a-SiO2 (4.1 OH/nm²), tetrakis(tert-butoxo)hafnium adsorbed on a full inhibitor layer of bis(dimethylamino)dimethylsilane (bound by SiMe2(NMe2)2 + H* → SiC4H12N* + C2H7N; 2.1 per nm²), less one molecule per cell,, 1.45 nm² surface unit cell / transition-state theory on ωB97M-V//r2SCAN+rVV10 (remark: not checked against measurements; crowded by its periodic images; one patch of a glass that a learned potential made; the reference layer relaxed to a lower form; the slab has a lower form; with estimated vibrations) / Arrhenius activation energy of molecular desorption (250 °C) 1.13 eV / log10 of the rate constant of molecular desorption in s⁻¹ (150 °C) 7.3 / log10 of the rate constant of molecular desorption in s⁻¹ (250 °C) 9.9 / log10 of the rate constant of molecular desorption in s⁻¹ (350 °C) 11.7